DFT results

GdNbO4 (C2/c), (110) surface, 4.8 Å film by DFT (r2SCAN) => E_vac − E_CBM 1.93 eV
BaTeSe2(0 0 1) surface (C2/c), 10.8 Å thick film by MGGAC => E_vac − E_CBM 4.10 eV
SrMg2I6, nanosheet by DFT (r2SCAN) => E_vac − E_CBM 2.65 eV
Rb2PdH2(1 1 0) surface (I4/mmm), 9.0 Å thick film by DFT (r2SCAN) => E_vac − E_CBM 1.57 eV
HfMoO4(1 0 0) surface (Cmmm), 13.4 Å thick film by hybrid DFT (HSE06) (remark: doubtful) => E_vac − E_CBM 4.98 eV
ZnSiSb2(1 1 0) surface (I-42d), 10.7 Å thick film by MS1 => E_vac − E_CBM 4.39 eV
InGa2As2Sb(1 0 0) surface (Imm2), 4.2 Å thick film by DFT (PBEsol) => E_vac − E_CBM 3.80 eV
Sn2InSbTe5 (P21), nanosheet, 2-layer-thick film by optPBE-vdW => E_vac − E_CBM 3.80 eV
ZrS2Br2, nanosheet by DFT (r2SCAN) => E_vac − E_CBM 4.56 eV
SrMg2As2(11-20) surface (P-3m1), 13.2 Å thick film by vdW-DF-cx => E_vac − E_CBM 2.66 eV
YScCTe(11-20) surface (P63mc), 5.5 Å thick film by GAM => E_vac − E_CBM 3.62 eV
SbAsTe3 (Pnma), nanosheet, 2-layer-thick film by HSE06+D3 => E_vac − E_CBM 4.00 eV
Ag2CuInS4(1 0 0) surface (I-4), 5.6 Å thick film by r2SCAN+D3(BJ)-ATM => E_vac − E_CBM 4.40 eV
Hf3N4(11-20) surface (R-3m), 8.5 Å thick film by DFT (r2SCAN) => E_vac − E_CBM 2.27 eV
cubic ZnO2(1 1 0) surface, 5.2 Å thick film by hybrid DFT (HSE06) => E_vac − E_CBM 3.37 eV
BaCaZnAs2 (Cmc21), (110) surface, 12.5 Å film by HSEsol => E_vac − E_CBM 1.73 eV
Mo2SSeTe2 (Cm), nanosheet, 3-layer-thick film by DFT (r2SCAN) (remark: doubtful) => E_vac − E_CBM 4.24 eV
Sr2YSbO6(11-20) surface (R-3), 5.9 Å thick film by r2SCAN+D3(BJ)-ATM => E_vac − E_CBM 2.73 eV
CsLiMgS2(1 0 0) surface (I-4m2), 8.3 Å thick film by HSEsol => E_vac − E_CBM 1.79 eV
LaPbO2Cl(0 1 0) surface (P21/m), 8.2 Å thick film by SCAN => E_vac − E_CBM 2.03 eV
InGaNSb (Pmn21), (100) surface, 5.7 Å film by DFT (PBEsol) => E_vac − E_CBM 4.37 eV
RbAuC2 (P4/mmm), (110) surface, 6.3 Å film by DFT-LDA => E_vac − E_CBM 2.30 eV
BaCuBSe3(0 0 1) surface (C2/m), 21.2 Å thick film by SCAN+rVV10 => E_vac − E_CBM 3.29 eV
Ga3NPAs (Imm2), (010) surface, 5.5 Å film by AM05 => E_vac − E_CBM 4.58 eV
Y2CBr2 (R-3m), nanosheet, 3-layer-thick film by rVV10 => E_vac − E_CBM 4.89 eV
Hg2As3Br(1 1 0) surface (C2/c), 12.1 Å thick film by DFT-LDA => E_vac − E_CBM 4.92 eV
CdZn2Se3(11-20) surface (P3m1), 6.1 Å thick film by DFT (PBEsol) => E_vac − E_CBM 3.93 eV
CaLaAgSe3(0 1 0) surface (P21/m), 8.3 Å thick film by DFT (r2SCAN) => E_vac − E_CBM 3.58 eV
zircon-type ScAsO4 (I41/amd), (110) surface, 9.5 Å film by DFT (PBEsol) => E_vac − E_CBM 4.63 eV
Ca2AsI (R-3m), (11-20) surface, 4.3 Å film by HISS+SOC => E_vac − E_CBM 2.30 eV
In2SnSe(1 1 0) surface (I-42d), 9.0 Å thick film by SCAN => E_vac − E_CBM 3.94 eV
PdAsS(0 0 1) surface (P213), 11.8 Å thick film by sX-LDA (remark: doubtful: this k-mesh is coarse for a metal) => E_vac − E_CBM 5.42 eV